Computed values

Formula	Case	Method	Remark	per-cell infrared absorption intensity summed over x and y in the surface plane [km/mol]
amorphous SiO2 with a surface OH density of 4.1 nm⁻²	band of the umbrella of SiH3 bonded to O (one mode per cell) at the reacting site before the step O-H* + O-SiH3* → (O)2SiH2* + H2 (earlier: SiH3(NiPr2) binds at O-H and loses NiPr2 as HNiPr2), 1.5 nm² surface cell	GGA-PBEsol	not checked against measurements; one small patch, and a learned potential made the glass; rough, from few k-points	39
pristine Si(001)(2×1)	band of the bend of SiH bonded to three Si (2 modes per cell) at the reacting site after the step SiH2Cl2(g) → SiHCl2* + H* (at the two atoms of one dimer (bare Si and bare Si)), 2.4 nm² surface cell	GGA-PBEsol	not checked against measurements; the product may have lower forms; rough, from few k-points	510